r²SCAN predicts that GeS (P63mc) has an E(NaCl-type) − E(this structure) of 56 meV/atom.
HSE06 gives monoclinic BeMnAlBO$_6$ (P2$_1$/c, No. 14) a bulk modulus K at the HSE06 level of 241 GPa, a shear modulus (HSE06) of 165 GPa, a Young's modulus E from the HSE06 hybrid functional of 403 GPa and a specific modulus of 96.3 GPa cm³/g.
r2SCAN+rVV10 gives rhombohedral Sc$_2$Te$_3$ (R-3c, No. 167) (spin-unpolarized) a ρ of 5.22 g cm⁻³ and a crystal binding energy relative to isolated atoms of 4.59 eV/atom. Experimentally, Sc2Te3 (hexagonal) has a density of 5.29 g/cm³ (298 K). Experimentally, Sc2Te3 (phase not stated) has a cohesive energy of 4.38 eV per atom (heats of formation).
r2SCAN+U predicts that SrFeMoO₄ (Pmc2₁, no. 26) has a bulk modulus B$_0$ of 168 GPa.
r2SCAN+rVV10 predicts that monoclinic AgSi$_2$Te$_4$ (P2/c, No. 13) (spin-unpolarized) has an E$_{form}$ of -0.07 eV/atom.
r2SCAN+rVV10 predicts that the (111) facet of orthorhombic NiF$_2$ (Pbcn, No. 60) has a surface energy of 0.97 J m-2.
r2SCAN+rVV10 predicts that orthorhombic Cu$_2$ZnAs$_2$ (Cmcm, No. 63) has a ρ of 6.75 g cm⁻³, a signed distance to the hull of all other phases (positive above) of 175 meV/atom, a crystal binding energy relative to isolated atoms of 3.16 eV/atom and a Fermi-level density of states of 0.27 per eV per atom.
r²SCAN predicts that orthorhombic Zr$_2$SiN$_4$ (Pmna, No. 53) has an E$_{form}$ of -1.51 eV/atom.